r2SCAN+U predicts that TiTaO4 [I4_1md] has a shear modulus of 102 GPa and a Young's modulus of 266 GPa. r2SCAN meta-GGA gives TlInF6 [Pmn2_1] a bulk modulus of 80 GPa.